Q: What does GGA-PBEsol give for Zr2NiAu (Pmc21)?
A: The volume is 18.1 Å³/atom.

Task: estimate the EV93 result for Au2SrGeTe4 (I222).
Answer: reflectance at 589 nm 42.82 %, refractive index at 589 nm 4.037, extinction coefficient at 589 nm 1.694, refractive index at 193 nm 1.218 and extinction coefficient at 193 nm 2.002